Computed values

formula; symmetry; functional; remark; electron effective mass [mₑ]
CaGa2S2Te2; C2; PBEsol; -; 0.45
HfCl2IBr; Pc; r²SCAN+rVV10; doubtful; 2.11
CsCdTlCl6; P312; r²SCAN; -; 1.22
Na2LiAlI4; I4/mmm; HISS+SOC; -; 0.24
Li3AgI4; I-42m; r²SCAN+SOC; -; 0.34
CsRb2NaF4; Imm2; PBEsol; -; 0.50
Mg2AsN3; Cmc21; PBEsol; -; 0.27
CsBrI2; R-3m; PBEsol; -; 0.62
YGaAlAs3; C2221; PBEsol; -; 0.39
Rb2NaKH4; Cmmm; LDA; doubtful; 0.47
Cu2CdGeSTe3; Cm; r²SCAN; doubtful: the gap is so narrow that the bands may be inverted; 0.21
Cd3ZnHgSe4Te; Cm; PBEsol; doubtful: the gap is so narrow that the bands may be inverted; 0.03